PBE0-D3(BJ)/SMD//B3LYP-D4 predicts that the aqueous cleavage of the Si-O bond of Si(OSiH3)(OH)2-OSiH3 (a cluster model of SiO2) by HF (3 further explicit waters, etchant at 1 mol/L, associative path) (remark: this method missed its lab check) has a Gibbs energy of the reactant complex relative to the separated reactants (25 °C) of 12.6 kJ/mol, a Gibbs energy of the first transition state relative to the separated reactants (Si-F forms and 2 H transfers, 25 °C) of 57.4 kJ/mol, a Gibbs energy of the first intermediate relative to the separated reactants (adduct, 25 °C) of 44.3 kJ/mol, a Gibbs energy of the second intermediate relative to the separated reactants (adduct, 25 °C) of 45.6 kJ/mol, a Gibbs energy of the third transition state relative to the separated reactants (Si-O breaks, 25 °C) of 50.0 kJ/mol and a Gibbs energy of the product complex relative to the separated reactants (25 °C) of 10.9 kJ/mol.
r²SCAN-D4/SMD//B3LYP-D4 predicts that Si–Si bond cleavage in the silicon cluster model Si(SiH₃)F₂-SiH₃ by two HF molecules in aqueous solution (associative reaction path, 1 M etchant as a preformed complex, 3 added explicit waters) (remark: this method missed its lab check) has a Gibbs energy of the reactant complex relative to the separated reactants (25 °C) of 21.0 kJ/mol, a Gibbs energy of the first transition state relative to the separated reactants (Si-F forms, 25 °C) of 24.0 kJ/mol, a Gibbs energy of the intermediate relative to the separated reactants (adduct, 25 °C) of 22.3 kJ/mol, a Gibbs energy of the second transition state relative to the separated reactants (Si-Si breaks and 3 H transfers, 25 °C) of 83.2 kJ/mol and a Gibbs energy of the product complex relative to the separated reactants (25 °C) of -113.0 kJ/mol.
r²SCAN-D4/SMD//B3LYP-D4 gives the combined attack of HF(aq) and H₃O⁺(aq) that cleaves the Si–N bond in silicon nitride modeled as the cluster Si(OH)₃-NH₂ (associative reaction path, 1 M etchant as a preformed complex, 3 added explicit waters) (remark: this method missed its lab check) a Gibbs energy of the reactant complex relative to the separated reactants (25 °C) of -25.4 kJ/mol, a Gibbs energy of the first transition state relative to the separated reactants (Si-F forms and H transfer, 25 °C) of -14.3 kJ/mol, a Gibbs energy of the intermediate relative to the separated reactants (adduct, 25 °C) of -60.7 kJ/mol, a Gibbs energy of the second transition state relative to the separated reactants (Si-N breaks and H transfer, 25 °C) of -33.8 kJ/mol and a Gibbs energy of the product complex relative to the separated reactants (25 °C) of -106.5 kJ/mol.
LC-ωPBE-D3(BJ)/SMD//B3LYP-D4 predicts that In–Sb bond cleavage in In(OH)₂(H₂O)-SbH₂ (a cluster model of InSb) by HCl in aqueous solution (1 M pre-complexed etchant, +3 explicit H2O, new metal-ligand bond forms first) (remark: this method missed its lab check; includes the metal's uptake of water; the metal may hold too few waters) has a Gibbs energy of the reactant complex relative to the separated reactants (25 °C) of -47.3 kJ/mol, a Gibbs energy of the first transition state relative to the separated reactants (In-Cl forms, 25 °C) of -32.0 kJ/mol, a Gibbs energy of the first intermediate relative to the separated reactants (with the bond whole and a new group other than water on the metal, 25 °C) of -77.1 kJ/mol, a Gibbs energy of the second transition state relative to the separated reactants (3 H transfers, 25 °C) of 40.4 kJ/mol, a Gibbs energy of the second intermediate relative to the separated reactants (with the bond whole and a new group other than water on the metal, 25 °C) of -9.1 kJ/mol and a Gibbs energy of the product complex relative to the separated reactants (25 °C) of -16.6 kJ/mol.